Crystal  System  Functional  Remark  Reaction barrier [eV]  Reverse barrier height measured from the adsorbed product state [eV]
α-cristobalite SiO2(101) with 4.9 single silanols per nm²  reaction O-W(NtBu)2(NMe2)* → O-WH(NtBu)2* + MeN=CH2 (β-hydride elimination; following O-H* + W(NtBu)2(NMe2)2 → O-W(NtBu)2(NMe2)* + HNMe2; the grafted W is bonded to one O of the surface), 1.63 nm² cell  HSE06-D3(BJ)//r2SCAN+rVV10  not checked against measurements  2.49  0.70